First-principles data

crystal & space group & functional & remark & E_f [eV/atom] \\
\hline
HfTiMnRh & P4mm, no. 99 & DFT-PBEsol & - & -0.59 \\
Mn2AlGe & I4mm, no. 107 & PET-OMat-S (machine-learned potential) & - & -0.19 \\
Cd3Zn2Te5 & I-4m2, no. 119 & DFT-r2SCAN & - & -0.55 \\
chalcopyrite BeSiN2 & - & DFT-PBEsol & - & -1.37 \\
CsRb2Au3 & P4/mmm, no. 123 & DFT (LDA) & doubtful: it includes the strain energy of another functional's geometry & -0.13 \\
K2TeCl4I2 & I4/m, no. 87 & LAK & doubtful: it includes the strain energy of another functional's geometry & -1.34 \\
Ga2Si2O7 & C2/m, no. 12 & DFT-PBEsol & - & -2.38 \\
CdCo3O4 & R-3m, no. 166 & DFT-r2SCAN & not the ground state & -0.98 \\